Simulation summary

We ran optB88-vdW on As2La2Pd in P6_3/mmc, no. 194 (biaxial ε∥ = +2%, (0001) plane) and found that its D(E) averaged from about 0.2 eV below to about 0.2 eV above EF is 0.149 states/eV per atom.
When Pt2Mo-type VNi2 in Immm (+3.6% biaxial strain in the (001) plane, other dimensions held) is calculated with DFT-LDA, the D(E) averaged from about 0.2 eV below to about 0.2 eV above EF is 0.977 states/eV per atom and the Fermi-surface average of vF is 3.172 10⁵ m/s.
When Al4V5 in I4/mmm, no. 139 (biaxial ε∥ = +0.5%, (110) plane) is calculated with GGA-PBEsol, the D(E) averaged from about 0.2 eV below to about 0.2 eV above EF is 0.590 states/eV per atom, the strain energy per atom is 0.535 meV atom⁻¹ and the average in-plane normal stress (+ tensile, − compressive) is 1.308 GPa.
When CoIrLu2 in P4/mmm, no. 123 is calculated with WC, the D(E) averaged from about 0.2 eV below to about 0.2 eV above EF is 0.404 states/eV per atom, the Fermi-surface average of vF is 5.488 10⁵ m/s, the spin polarization P close to the Fermi level is 25.54 % and the largest local spin magnetic moment μ_spin is 0.624 μ_B.
When Pb in I4/mmm, no. 139 is calculated with rVV10, the D(E) averaged from about 0.2 eV below to about 0.2 eV above EF is 0.571 states/eV per atom and the Fermi-surface average of vF is 13.03 10⁵ m/s.
When In5LaMn in P4/mmm, no. 123 is calculated with rMS-RPBEl, the D(E) averaged from about 0.2 eV below to about 0.2 eV above EF is 0.542 states/eV per atom, the spin polarization P close to the Fermi level is -17.08 % and the largest local spin magnetic moment μ_spin is 3.368 μ_B.
When BaGe2Ru2 in Fddd, no. 70 (biaxial ε∥ = +1.5%, (010) plane) is calculated with GGA-PBEsol, the D(E) averaged from about 0.2 eV below to about 0.2 eV above EF is 0.297 states/eV per atom, the strain energy per atom is 4.824 meV atom⁻¹ and the average in-plane normal stress (+ tensile, − compressive) is 2.438 GPa.
We ran GGA-PBEsol on Co2MnPt3 in Pm, no. 6 (lattice fixed to that of MnFe3Co2) and found that its D(E) averaged from about 0.2 eV below to about 0.2 eV above EF is 1.270 states/eV per atom, its spin polarization P close to the Fermi level is -4.02 % and its largest local spin magnetic moment μ_spin is 1.136 μ_B.